ordered Sc0.5In0.25Al0.25N (110) surface (space group P4mm), 11.1 Å thin film | HSE06 hybrid DFT | computed smallest direct gap: 1.985 eV
ordered In0.25Ga0.75P0.75As0.25 (space group R3m) | DFT (PBEsol) | computed smallest direct gap: 0.308 eV